First-principles data

When a C atom (in C6H13S; bonded to 2 H and 2 C; C-C 1.52 Å; one of 3 alike) of reacted HexSH (split into C6H13S (on W) and H (on W)) on bare W(110) (coverage 0.88 per nm²) is calculated with RPBE ΔSCF on r²SCAN+rVV10 geometries (remark: its lab check passed, but had no case like this; other products may be lower), the BE(C 1s) relative to the Fermi edge with single-line experimental calibration is 284.53 eV.